DFT results

compound & symmetry & case & method & remark & result & expt. \\
\hline
Ba2Ti9Sb9 & Cm & - & r2SCAN+rVV10 & - & volume per atom 23.4 Å3/atom & - \\
Tb$_{2}$PbI$_{2}$ & #164 & - & hybrid DFT (HSE06) & 4f levels left out & calculated direct band gap 0.80 eV & - \\
CeNaRb$_{2}$F$_{6}$ & #225 & - & r2SCAN+U & - & volume per atom 18.5 Å3/atom & - \\
VO & Fm-3m & - & DFT (r2SCAN) & - & formation energy -2.20 eV per atom & formation enthalpy -2.238 eV/atom (face-centred cubic, 298 K) \\
CdHg$_{2}$Te$_{2}$S(100) surface & #36 & - & r2SCAN+rVV10 & - & IP 5.54 eV & - \\
Th$_{2}$Cs$_{2}$Se$_{5}$ & #36 & - & the study of doping limits (r2SCAN+rVV10, against HSE06's band edges) & - & n-type doping limit below the CBM -0.07 eV & - \\
Cr$_{4}$Gd$_{4}$SiO$_{20}$ & #88 & - & DFT (r2SCAN) & - & B$_{0}$ 100 GPa & - \\
Co$_{10}$MnB$_{3}$ & #225 & - & DFT (r2SCAN) & - & D$_{calc}$ 8.06 g/cc; energy relative to the most stable decomposition products 78 meV/atom; cohesive energy 5.02 eV per atom; DOS at the Fermi level 0.88 per eV per atom & - \\
KHf3N4 & P63mc & no spin & DFT (r2SCAN) & - & D$_{calc}$ 9.78 g/cc; cohesive energy 6.48 eV per atom; DOS at the Fermi level 0.161 per eV per atom & - \\
gallium antimonate & #109 & - & r2SCAN+rVV10 & - & D$_{calc}$ 6.59 g/cc; energy relative to the most stable decomposition products -106 meV/atom; cohesive energy 4.70 eV per atom & GaSbO4 (tetragonal, P42/mnm): density 6.57 g/cm³ \\
LaMgAgAs2 & P3m1 & - & r2SCAN+rVV10 & - & volume per atom 23.6 Å3/atom & - \\
Co2PdPt2 & Cmmm & - & DFT (r2SCAN) & - & formation energy -0.11 eV per atom & - \\